crystal & symmetry & functional & result \\
\hline
Al6N4PAs & P3m1 & PET-OMAD-S (machine-learned potential) & lowest optical phonon at the zone centre (negative if imaginary) 49.07 cm⁻¹ \\
LiScNiPb & F-43m & r2SCAN meta-GGA & lowest optical phonon at the zone centre (negative if imaginary) 147.8 cm⁻¹; birefringence (extraordinary less ordinary index) 0.000 \\